formula	space group	case	expt.	method	result
tetragonal LaIn$_6$	P4/nbm	-	-	GGA-PBEsol	unit-cell edge length a 6.579 Å; unit-cell parameter c 8.544 Å; crystal density 7.433 g cm⁻³; mean nearest-neighbour distance 2.925 Å; min. In–1NN distance 2.737 Å; distance from In to its farthest first-shell neighbor 3.441 Å
rhombohedral ordered Sn$_{0.1}$Ge$_{0.7}$Si$_{0.2}$	R3m	-2% biaxial strain in the (0001) plane	-	GGA-PBE	unit-cell edge length a 4.008 Å; unit-cell parameter c 50.72 Å; crystal density 4.824 g cm⁻³; mean nearest-neighbour distance 2.465 Å; min. Si–1NN distance 2.426 Å; distance from Si to its farthest first-shell neighbor 2.624 Å
trigonal Ta$_2$TiC$_3$	P$\bar{3}$m1	-2.4% uniaxial strain along [0001]	-	GGA-PBE	unit-cell edge length a 3.159 Å; unit-cell parameter c 7.479 Å; crystal density 11.45 g cm⁻³; mean nearest-neighbour distance 2.203 Å; min. Ti–1NN distance 2.193 Å; distance from Ti to its farthest first-shell neighbor 2.193 Å
rhombohedral Nb$_2$S$_2$TeSe	R3m	-0.75% biaxial strain in the (0001) plane	-	PBE+D3(BJ)	unit-cell edge length a 3.397 Å; unit-cell parameter c 73.82 Å; crystal density 6.165 g cm⁻³; mean nearest-neighbour distance 2.532 Å; min. Se–1NN distance 2.607 Å; distance from Se to its farthest first-shell neighbor 2.609 Å
monoclinic LuGa$_3$O$_6$	Cm	+1.2% biaxial strain in the (010) plane	-	GGA-PBE	unit-cell edge length a 12.98 Å; cell parameter along the b axis 3.185 Å; unit-cell parameter c 6.099 Å; crystal density 6.481 g cm⁻³; mean nearest-neighbour distance 1.918 Å; min. Lu–1NN distance 2.133 Å
SiO2	Fd-3m	at 1.5 GPa	SiO2 (cristobalite (C9 type), Fd-3m) at ambient pressure: a = 7.12 Å; SiO2 (β-cristobalite, Fd-3m) at ambient pressure: density = 2.2 g/cm³	GGA-PBE	unit-cell edge length a 7.439 Å; crystal density 1.939 g cm⁻³; mean nearest-neighbour distance 1.611 Å; min. O–1NN distance 1.611 Å; distance from O to its farthest first-shell neighbor 1.611 Å; dilatation ΔV/V -1.024 %
monoclinic Ge$_2$SiN$_4$	Cc	-2.4% biaxial strain in the (001) plane	-	GGA-PBEsol	unit-cell edge length a 6.567 Å; cell parameter along the b axis 9.222 Å; unit-cell parameter c 5.800 Å; crystal density 5.258 g cm⁻³; mean nearest-neighbour distance 1.765 Å; min. Ge–1NN distance 1.805 Å
HfTiO4	Pnc2	-	HfTiO4 (Pbcn): density = 7.21 g/cm³	GGA-PBE	unit-cell edge length a 5.076 Å; cell parameter along the b axis 4.789 Å; unit-cell parameter c 5.733 Å; crystal density 6.919 g cm⁻³; mean nearest-neighbour distance 1.926 Å; min. O–1NN distance 1.863 Å
NaLiGa2Se4	C2221	+1.5% uniaxial strain along [010]	-	GGA-PBEsol	unit-cell edge length a 9.209 Å; cell parameter along the b axis 9.794 Å; unit-cell parameter c 9.104 Å; crystal density 3.925 g cm⁻³; mean nearest-neighbour distance 2.463 Å; min. Li–1NN distance 2.555 Å
hexagonal Hf$_2$N$_2$S	P6$_3$/mmc	-	-	GGA-PBEsol	unit-cell edge length a 3.557 Å; unit-cell parameter c 12.63 Å; crystal density 10.01 g cm⁻³; mean nearest-neighbour distance 2.234 Å
trigonal Cd$_2$HgSeTe$_2$	P3m1	-	-	GGA-PBEsol	unit-cell edge length a 4.507 Å; unit-cell parameter c 11.03 Å; crystal density 6.499 g cm⁻³; mean nearest-neighbour distance 2.733 Å
orthorhombic Fe$_3$Ga$_3$N$_4$Cl$_4$	Imm2	+2.4% biaxial strain in the (001) plane	-	GGA-PBEsol	unit-cell edge length a 6.549 Å; cell parameter along the b axis 6.634 Å; unit-cell parameter c 9.457 Å; crystal density 4.644 g cm⁻³; mean nearest-neighbour distance 2.048 Å; min. N–1NN distance 1.908 Å
Pb2ZrNbO6	P4/mmm	+1% biaxial strain in the (001) plane	-	r²SCAN	unit-cell edge length a 5.872 Å; unit-cell parameter c 4.088 Å; crystal density 8.184 g cm⁻³; mean nearest-neighbour distance 2.209 Å; min. O–1NN distance 2.026 Å; distance from O to its farthest first-shell neighbor 2.126 Å
monoclinic SnSi$_2$O$_6$	C2	-	-	GGA-PBEsol	unit-cell edge length a 9.200 Å; cell parameter along the b axis 4.869 Å; unit-cell parameter c 5.686 Å; crystal density 3.532 g cm⁻³; mean nearest-neighbour distance 1.662 Å; conventional unit cell angle β 90.72 degrees
orthorhombic Pb$_3$CdSn$_2$S$_6$	Cmmm	-1.5% biaxial strain in the (100) plane	-	r²SCAN	unit-cell edge length a 5.902 Å; cell parameter along the b axis 17.15 Å; unit-cell parameter c 5.786 Å; crystal density 6.599 g cm⁻³; mean nearest-neighbour distance 2.778 Å; min. Pb–1NN distance 2.834 Å
orthorhombic ordered Mg$_{0.75}$Zn$_{0.25}$O	Cmmm	+2.4% biaxial strain in the (001) plane	-	GGA-PBEsol	unit-cell edge length a 6.114 Å; cell parameter along the b axis 8.653 Å; unit-cell parameter c 2.957 Å; crystal density 4.294 g cm⁻³; mean nearest-neighbour distance 2.122 Å; min. Mg–1NN distance 2.108 Å